DFT results

ωB97M-V//r2SCAN+rVV10 predicts that AlMe2Cl adsorbed on β-Si3N4(0001) with 6.0 OH and 6.0 NH per nm² (coverage 0.67 per nm², intact) (remark: not checked against measurements; the surface is metastable, as it has a lower form; a bond of the surface opens) has an adsorption energy relative to ½ [AlMe2Cl]2 of -0.88 eV.
RPBE-D3(0) on r2SCAN+rVV10 geometries predicts that one NH3 molecule on free-standing graphene with a six-atom hole (one ring) (remark: r2SCAN+rVV10 missed its lab check on the few such cases measured; the molecule can also react with the sheet) has a physical adsorption energy (negative = energetically favorable) of -0.185 eV.
rev-vdW-DF2//r2SCAN+rVV10 gives AlMe3 adsorbed on Si(100)-(2×1), with one NH2 and one H on each dimer, and every NH2 on the same side of the row (coverage 0.85 per nm², intact) (remark: not checked against measurements) an adsorption energy with respect to half a free trimethylaluminium dimer of -0.78 eV.
RPBE-D3(0) on r2SCAN+rVV10 geometries gives one Kr atom on free-standing monolayer h-BN with a triangular nine-atom hole (six B and three N) whose 9 rim atoms each carry one H (remark: r2SCAN+rVV10 missed its lab check on the few such cases measured) a physical adsorption energy (negative = energetically favorable) of -0.164 eV.
rev-vdW-DF2 predicts that the oxygen atom adsorbed on the Si termination of Mo3Si(110) (1.5 O atoms/nm², most stable site) (remark: this method missed its lab check on pure metals) has a reaction energy for H2O(g) → O(ads) + H2(g) (negative if exothermic) of -0.69 eV.
HSE06-D3//r2SCAN+rVV10 gives AlMe2Cl adsorbed on hydroxylated monoclinic HfO2(-111), with 2.3 terminal OH, 2.3 bridging OH and 2.3 H2O per nm² (coverage 0.76 per nm², intact) (remark: not checked against measurements; a bond of the surface opens) an adsorption energy relative to ½ [AlMe2Cl]2 of -1.62 eV.
rev-vdW-DF2 predicts that atomic O on the stepped Ru(10-15) surface (1.0 O atoms/nm², most stable site) (remark: this method missed its lab check on pure metals) has a reaction energy for H2O(g) → O(ads) + H2(g) (negative if exothermic) of -0.85 eV.
r2SCAN+rVV10 predicts that AlMe3 adsorbed on bare CoSi2(111), ending in a Si-Co-Si trilayer (coverage 0.91 per nm², intact) (remark: not checked against measurements; at best metastable, as a reacted form is lower in r2SCAN+rVV10) has an adsorption energy with respect to half a free trimethylaluminium dimer of -0.27 eV.
r2SCAN+rVV10 gives one Cl2 molecule on free-standing monolayer h-BN with a triangular nine-atom hole (six B and three N) whose 9 rim atoms each carry one H (remark: r2SCAN+rVV10 missed its lab check on the few such cases measured; the gas may also react with the sheet) a physical adsorption energy (negative = energetically favorable) of -0.380 eV.
r2SCAN+rVV10 predicts that AlMe3 adsorbed on α-quartz SiO2(0001) with 9.7 geminal silanols per nm² (coverage 0.70 per nm², intact) (remark: this method missed its lab check) has an adsorption energy with respect to half a free trimethylaluminium dimer of -0.49 eV.
r2SCAN+rVV10 on rescaled rev-vdW-DF2 geometries gives N/Cu(100) (1.7 N atoms/nm², most stable site) (remark: the same calculation in rev-vdW-DF2 missed its lab check on pure metals) a N chemisorption energy (gas ref. NH3 − 3/2 H2, exothermic negative) of 1.29 eV.
r2SCAN+rVV10 predicts that AlCl3 adsorbed on AlN(10-10), with one OH on each top Al and one H on each top N (coverage 1.08 per nm², intact) (remark: not checked against measurements; the surface is metastable, as it has a lower form; a bond of the surface opens) has an Ead referenced to 0.5 Al2Cl6 of -1.57 eV.
rev-vdW-DF2//r2SCAN+rVV10 predicts that AlMe2Cl adsorbed on fluorinated bixbyite Y2O3(111), with 9.3 F per nm² (coverage 0.52 per nm², intact) (remark: not checked against measurements; one of several forms of this termination) has an adsorption energy relative to ½ [AlMe2Cl]2 of -1.62 eV.
rev-vdW-DF2//r2SCAN+rVV10 gives AlMe3 adsorbed on fluorinated α-Al2O3(0001), with 15.3 bridging F per nm² (coverage 0.73 per nm², intact) (remark: not checked against measurements) an adsorption energy with respect to half a free trimethylaluminium dimer of 0.10 eV.
r2SCAN+rVV10 gives one H2O molecule on free-standing monolayer 1H-MoS2 with one S vacancy in the upper face (remark: r2SCAN+rVV10 missed its lab check on the few such cases measured) an adsorption energy (in its physisorption well on the upper side, negative if bound) of -0.218 eV.
ωB97M-V//r2SCAN+rVV10 predicts that AlMe3 adsorbed on GaN(0001), with H on three in four of the top Ga atoms (coverage 0.95 per nm², intact) (remark: not checked against measurements; the slab has an unscreened polarization field; a bond of the surface opens) has an adsorption energy with respect to half a free trimethylaluminium dimer of -1.19 eV.